Computed values

Crystal; Theory; √⟨r²⟩ [nm]
Ga-doped Si (1×10¹⁶ cm⁻³) under a strain of +0.35%; effective-mass theory with HSE06 parameters; 2.40
GaP (dopant: Be, dopant density: 1×10¹⁵/cm³, applied strain: +0.39%); effective-mass theory with HSE06 parameters; 2.43
GaP with 2×10¹⁶ cm⁻³ Mg at +0.43% strain; effective-mass theory with HSE06 parameters; 2.49